First-principles data

According to DD-PBE0 on HSE06 geometries, interstitial Fe in wurtzite GaN [P63mc] (charge +2, spin 2, about Cs symmetry, nucleus: Ga with 4 N at 1.93 to 1.98 Å, 4.06 Å from the atom with the most spin, mean of 2 alike) (remark: the isotropic part lacks core polarization) has an isotropic ⁶⁹Ga hyperfine coupling a of 22.1 MHz and an axial ⁶⁹Ga hyperfine coupling b (A∥ = a + 2b) of 1.72 MHz.